Computed values

Compound  System  Functional  Remark  Result
amorphous HfO2 with 6.7 OH per nm²  Ti atom (bonded to 4 O, and to 2 O of the surface) of intact adsorbed Ti(OMe)4, coverage 0.84 per nm²  r²SCAN+rVV10  one small patch, and a learned potential made the glass; a bond of the surface opens  minimum Ti–O bond length 1.80 Å; length of the longest titanium–oxygen bond 1.98 Å; minimum Ti–O bond distance to the substrate 2.02 Å; largest Ti(adsorbate)–O(surface) bond distance 2.04 Å; height z (z = 0 at the top heavy atom of the adsorbate-free surface) -0.8 Å
clean rutile-TiO2(110) slab  surface Ti atom (bonded to 5 O, and to N of the adsorbate; 1.0 Å below the adsorbate-free surface's top heavy atom) beside the adsorbed product of the step NH3 → NH2* + H* (NH3 dissociates at a bond to H), surface coverage 0.87 nm⁻²  r²SCAN+rVV10  the product may have lower forms  minimum Ti–O bond length 1.95 Å; length of the longest titanium–oxygen bond 2.27 Å; interatomic distance of the Ti-N bond (substrate to adsorbate) 1.92 Å
clean (111) surface of copper  Ti atom (bonded to 4 O, and to Cu of the surface) of intact adsorbed Ti(OMe)4, surface coverage 1.14 nm⁻²  r²SCAN+rVV10  -  minimum Ti–O bond length 1.77 Å; length of the longest titanium–oxygen bond 1.86 Å; r(Ti_ads–Cu_surf) 3.17 Å; height z (z = 0 at the top heavy atom of the adsorbate-free surface) 2.8 Å